Simulation summary

Within TASK on r2SCAN geometries, cubic SiC (3C, F-43m) with 3.12% of the carbon atoms replaced by tellurium (1.5×10²¹ cm⁻³) (periodic array of neutral dopants, at the undoped r2SCAN lattice, no spin-orbit coupling) (remark: not checked against measurements) is found to have a computed undoped host band gap of 1.990 eV. Si3Ge (P-4m2) with As on 6.25% of the Ge sites (7.5×10²⁰ cm⁻³) (ordered alloy, periodic array of neutral dopants, at the undoped r2SCAN lattice, no spin-orbit coupling) was studied in LAK on r2SCAN geometries (remark: not checked against measurements), where its computed undoped host band gap equals 0.929 eV. bulk SnO₂ (P42/mnm) in which F substitutes for 3.12 mol% of the O (dopant density 1.7×10²¹ cm⁻³) (periodic array of neutral dopants, at the undoped r2SCAN lattice, no spin-orbit coupling) was studied in r²SCAN (remark: not checked against measurements), where its computed undoped host band gap equals 1.787 eV. bulk SnO₂ (P42/mnm) in which S substitutes for 3.12 mol% of the O (dopant density 1.7×10²¹ cm⁻³) (periodic array of neutral dopants, at the undoped r2SCAN lattice, site symmetry m, no spin-orbit coupling) was studied in LAK on r2SCAN geometries (remark: not checked against measurements), where its computed undoped host band gap equals 2.191 eV. SnO2 (P42/mnm) with Cl on 3.12% of the O sites (1.7×10²¹ cm⁻³) (periodic array of neutral dopants, at the undoped r2SCAN lattice, site symmetry mm2, no spin-orbit coupling) was studied in HSE06 on r2SCAN geometries (remark: not checked against measurements), where its computed undoped host band gap equals 2.827 eV. Within HSE06 on r2SCAN geometries, InGaZnO4 (R3m) with Ce on 25% of the Ga sites (3.1×10²¹ cm⁻³) (crystal with Ga and Zn in separate layers, periodic array of neutral dopants, at the undoped r2SCAN lattice, no spin-orbit coupling) (remark: not checked against measurements) is found to have a computed undoped host band gap of 2.996 eV and a computed lowest unoccupied minus highest occupied band energy in the doped supercell over the k-point set of 0.166 eV. Within LAK on r2SCAN geometries, P63mc ZnO containing 2.6×10²¹ cm⁻³ of Y_Zn substitutional defects (6.25% of Zn sites) (periodic array of neutral dopants, at the undoped r2SCAN lattice, no spin-orbit coupling) (remark: not checked against measurements) is found to have a computed undoped host band gap of 1.464 eV. W-substituted β-Ga₂O₃ (C2/m, W on Ga sites, W/(W+Ga) = 8.33 at.%, 3.2×10²¹ cm⁻³) (periodic array of neutral dopants, site beside 6 O, at the undoped r2SCAN lattice, site symmetry m, no spin-orbit coupling) was studied in HSE06 on r2SCAN geometries (remark: not checked against measurements), where its computed undoped host band gap equals 4.151 eV.